| Compound | Space group | Functional | Result |
|---|---|---|---|
| Lu$_2$SrO$_4$ | Cmcm | r2SCAN meta-GGA | hole mass parallel to the c-axis 0.94 m₀; m*$_h$,a 7.8 m₀; hole effective mass along [010] 8.2 m₀ |
| K2FeF4 | I4/mmm | r²SCAN+U | K/μ 2.34; longitudinal speed of sound 4.95 km s⁻¹; sound velocity v$_T$ (shear mode) 2.58 km s⁻¹; average acoustic velocity 2.89 km s⁻¹; Debye temperature θ$_D$ 341 K; glass limit of κ$_{lat}$ 0.89 W/m·K |
| Ag$_2$NaSbBr$_8$ | P2/m | r²SCAN+rVV10 | ⟨V$_{Bader}$⟩(Na) 9.1 Å³; ⟨V$_{Bader}$⟩(Ag) 18.7 Å³; ⟨V$_{Bader}$⟩(Sb) 18.0 Å³; ⟨V$_{Bader}$⟩(Br) 35.2 Å³ |
| Y4SnTe3 | I4/mmm | r²SCAN+rVV10 | reflectance at 450 nm 31 %; reflectance at 550 nm 34 %; reflectance at 633 nm 33 %; reflectance at 650 nm 33 % |